{"formula": "wurtzite AlN", "sg": "P63mc", "case": "K on Al's site, charge +1, spin 3/2, about C3v symmetry, nucleus: N with 4 Al at 1.86 to 1.90 Å, 2.77 Å from the atom with the most spin, mean of 6 alike", "xc": "DD-PBE0 on HSE06 geometries", "remark": "a state with opposed spins is lower; the ground state is unsure", "a_iso(¹⁴N) [MHz]": 1.53, "nitrogen-14 anisotropic hyperfine parameter (A∥ − a)/2 [MHz]": 0.92, "¹⁴N nuclear quadrupole coupling constant [MHz]": -0.09, "Voronoi spin population of the atom [electrons]": 0.047}
{"formula": "wurtzite gallium nitride", "sg": "P6_3mc, #186", "case": "V_Ga–S_N complex, charge 0, spin 1, about C1 symmetry, nucleus: N with 3 Ga at 1.93 to 1.94 Å, with the most spin, mean of 2 alike", "xc": "r2SCAN on HSE06 geometries", "remark": "in a test radical the isotropic part was over 25% off the all-electron value", "a_iso(¹⁴N) [MHz]": 30.9, "nitrogen-14 anisotropic hyperfine parameter (A∥ − a)/2 [MHz]": 18.9}